- Si-I, substitutional yttrium impurity, q = -1, with off-site relaxation of the yttrium atom: PBEsol (remark: from a small supercell, whose images affect the defect strongly; rough, as it relaxed to another structure than r2SCAN's; that move may be an artifact of one k-point; rough, as its distortion may be an artifact of one k-point) minimum principal value of the onsite force-constant tensor Φii of the yttrium atom 4.4 eV/Å², on-site force constant of Y along the intermediate principal axis 5.6 eV/Å², on-site force constant of Y along the stiffest direction 11.4 eV/Å²